| crystal | case | functional | remark | charge state stable throughout the band gap of SnO [e] |
|---|---|---|---|---|
| regular Sn-Al bond with added 2 F near the interface of amorphous Al2O3 on SnO(001) | 0.7 angstroms inside the SnO from interface 1 | TASK | one site in one model; shallow levels aren't counted | 0.00 |